First-principles data

an isolated pair of neutral Be and La atoms, lowest electronic state found, spin-unrestricted by scalar-relativistic r²SCAN -> N_α − N_β at R = 0.4 Å 1, N_α − N_β at R = 0.45 Å 1, N_α − N_β at R = 0.6 Å 1, N_α − N_β at R = 0.7 Å 1, N_α − N_β at R = 0.8 Å 1, N_α − N_β at R = 0.9 Å 1
isolated Cu⁰–Ta⁰ atom pair, lowest electronic state found, spin-unrestricted by scalar-relativistic Hartree-Fock (remark: unlike r2SCAN's) -> N_α − N_β at R = 0.35 Å 4, N_α − N_β at R = 1.1 Å 6, N_α − N_β at R = 1.2 Å 6, N_α − N_β at R = 1.3 Å 6, N_α − N_β at R = 1.4 Å 6
isolated Nb⁰–Os⁰ atom pair, lowest electronic state found, spin-unrestricted by scalar-relativistic r²SCAN -> N_α − N_β at R = 0.35 Å 1, N_α − N_β at R = 0.45 Å 3, N_α − N_β at R = 0.5 Å 3, N_α − N_β at R = 0.6 Å 3, N_α − N_β at R = 0.7 Å 3, N_α − N_β at R = 0.8 Å 3
isolated Ne⁰–I⁰ atom pair, lowest electronic state found, spin-unrestricted by scalar-relativistic r²SCAN -> N_α − N_β at R = 1.1 Å 1, N_α − N_β at R = 1.2 Å 1, N_α − N_β at R = 1.3 Å 1, N_α − N_β at R = 1.4 Å 1, N_α − N_β at R = 1.5 Å 1, N_α − N_β at R = 1.6 Å 1
isolated Zn⁰–Br⁰ atom pair, lowest electronic state found, spin-unrestricted by scalar-relativistic Hartree-Fock (remark: unlike r2SCAN's) -> N_α − N_β at R = 0.25 Å 3
isolated Ne⁰–Pd⁰ atom pair, lowest electronic state found, spin-unrestricted by scalar-relativistic r²SCAN -> N_α − N_β at R = 0.2 Å 0.00, N_α − N_β at R = 0.25 Å 0.00, N_α − N_β at R = 0.3 Å 0.00, N_α − N_β at R = 0.35 Å 0.00, N_α − N_β at R = 0.4 Å 0.00, N_α − N_β at R = 0.45 Å 0.00
isolated Cr⁰–Sb⁰ atom pair, lowest electronic state found, spin-unrestricted by scalar-relativistic r²SCAN (remark: spin-contaminated, so the true ground state's may differ) -> N_α − N_β at R = 0.3 Å 1, N_α − N_β at R = 1 Å 1, N_α − N_β at R = 1.1 Å 1, N_α − N_β at R = 1.6 Å 3, N_α − N_β at R = 1.8 Å 3, N_α − N_β at R = 2 Å 3
isolated Li⁰–Au⁰ atom pair, lowest electronic state found, spin-unrestricted by scalar-relativistic Hartree-Fock (remark: unlike r2SCAN's) -> N_α − N_β at R = 0.35 Å 2, N_α − N_β at R = 0.8 Å 2, N_α − N_β at R = 0.9 Å 2
isolated As⁰–Hg⁰ atom pair, lowest electronic state found, spin-unrestricted by scalar-relativistic Hartree-Fock (remark: unlike r2SCAN's) -> N_α − N_β at R = 0.35 Å 5, N_α − N_β at R = 2 Å 3
isolated Nb⁰–Rh⁰ atom pair, lowest electronic state found, spin-unrestricted by scalar-relativistic r²SCAN -> N_α − N_β at R = 0.3 Å 2, N_α − N_β at R = 0.35 Å 2, N_α − N_β at R = 0.4 Å 2, N_α − N_β at R = 0.5 Å 4, N_α − N_β at R = 0.6 Å 4, N_α − N_β at R = 0.8 Å 2
isolated V⁰–As⁰ atom pair, lowest electronic state found, spin-unrestricted by scalar-relativistic Hartree-Fock (remark: unlike r2SCAN's) -> N_α − N_β at R = 0.9 Å 2, N_α − N_β at R = 1 Å 4, N_α − N_β at R = 1.6 Å 4
isolated B⁰–C⁰ atom pair, lowest electronic state found, spin-unrestricted by scalar-relativistic ωB97M-V (remark: unlike r2SCAN's) -> N_α − N_β at R = 1 Å 1